At the hybrid DFT (HSE06) level, a Fe_Mg center in tetragonal magnesium fluoride shows a distance from the Fe atom to its nearest neighbour, F (charge +1) of 1.93 Å, a displacement of the Fe atom from the lattice site (charge +1) of 0.00 Å, a distance from the Fe atom to its nearest neighbour, F (charge 0) of 2.01 Å, a displacement of the Fe atom from the lattice site (charge 0) of 0.00 Å, a distance from the Fe atom to its nearest neighbour, F (charge -1) of 2.11 Å and a displacement of the Fe atom from the lattice site (charge -1) of 0.00 Å. According to r2SCAN-D4//ωB97X-D3(BJ), dissociative electron capture by gaseous CHFClBr to give CFClBr + H⁻ (remark: not checked against measurements) has a thermochemical threshold energy at 0 K of 3.18 eV. At the r2SCAN+rVV10 level, platinum (110) surface, bare before adsorption, with 13.8 × 10¹⁴ Cl atoms/cm² adsorbed (surface unit cell of 0.87 nm²) (remark: a rebuilt layer, which a real surface needn't reach; its electronic state is in doubt; r2SCAN+rVV10's magnetism here may be an artefact) shows a mean Bader charge before the modification (surface Pt bonded to 1 Cl of the added atoms) of -0.02 e, a mean Bader charge after the modification (surface Pt bonded to 1 Cl of the added atoms) of 0.17 e, a mean length of the intact back bonds to Pt before the modification (surface Pt bonded to 1 Cl of the added atoms) of 2.736 Å and a mean length of the intact back bonds to Pt after the modification (surface Pt bonded to 1 Cl of the added atoms) of 2.760 Å. According to PBEsol on HSE06 geometries, the N_O–Sn_Si complex in α-quartz silica (charge 0, spin 1/2, about C1 symmetry, nucleus: O with 1 Si at 1.60 Å and 1 Sn at 1.92 Å, 3.12 Å from the atom with the most spin) has an isotropic ¹⁷O hyperfine coupling a of -3.32 MHz, an axial ¹⁷O hyperfine coupling b (A∥ = a + 2b) of -2.83 MHz, a quadrupole coupling eQVzz/h of ¹⁷O of -5.54 MHz and a net spin on the atom (in its Voronoi cell) of 0.016 electrons. At the ωB97M-V//r2SCAN+rVV10 level, the reaction Al(dmae)* + Hdmae(g) → Al(dmae)2* + H* (on O) (dmae = 2-dimethylaminoethoxide) at a top Al atom (originally bonded to 3 O) on bare (0001) face of alpha-phase Al2O3 (surface unit cell of 1.37 nm²) (remark: not checked against measurements; crowded by its periodic images) shows a reaction energy of the ligand's uptake of -3.55 eV. According to rev-vdW-DF2, SiClCH3(a) → CH3(a) + SiCl(a), CoSi(100), Co/Si termination (remark: this method missed its lab check) has an activation barrier from the adsorbed reactant of 1.06 eV. At the DFT (r2SCAN) level, a free-standing 1.9 nm thick (110) film of RuAl in Pm-3m (9 atomic layers, with 7.9 F atoms/nm² adsorbed in an ordered layer on the top face, 300 K, current along [001]) (remark: not checked against measurements; for the clean film: magnetic here, unlike the bulk, perhaps spuriously; for the clean film: functionals differ widely on its moments) shows a ratio to the clean film's ballistic conductance (along the same crystal direction) of 0.963. At the ωB97M-V//r2SCAN+rVV10 with a CCSD(T) cluster correction level, the reaction Si3H8(g) + H* → SiH3* + Si2H6(g) (exchange with a surface group; the molecule's Si atom gives one of its own H atoms to the leaving group, and takes the surface's) at a surface Si atom that is rebonded to a step on hydrogen-covered silicon (001)-2×1 surface containing rebonded SB steps (surface cell area 4.73 nm²) (remark: not checked against measurements) shows an adsorption energy before reaction (negative if bound) of -0.60 eV, a reaction energy (from the separated reactants to the separated products) of -0.27 eV, a reaction energy (from the separated reactants to the adsorbed products, before desorption) of -0.69 eV and a desorption energy of the gaseous product of 0.42 eV.